Computed values

Within r2SCAN on HSE06 geometries, O at an interstitial site adjacent to a Sc-on-Si substitution in 4H-SiC (4H polytype, charge 0, spin 1/2, on the quasi-cubic site of Si, about Cs symmetry, nucleus: C with 4 Si at 1.88 to 1.89 Å, 2.87 Å from the atom with the most spin, mean of 2 alike) (remark: in a test radical the isotropic part was over 25% off the all-electron value) is found to have an isotropic ¹³C hyperfine coupling a of 23.1 MHz and an axial ¹³C hyperfine coupling b (A∥ = a + 2b) of 4.92 MHz. Within r2SCAN on HSE06 geometries, a Si-vacancy complex in cubic diamond (C) (charge -1, spin 1/2, about C2h symmetry, nucleus: C with 4 C at 1.52 to 1.56 Å, 1.52 Å from the atom with the most spin, mean of 4 alike) (remark: in a test radical the isotropic part was over 25% off the all-electron value) is found to have an isotropic ¹³C hyperfine coupling a of -4.19 MHz and an axial ¹³C hyperfine coupling b (A∥ = a + 2b) of 2.07 MHz.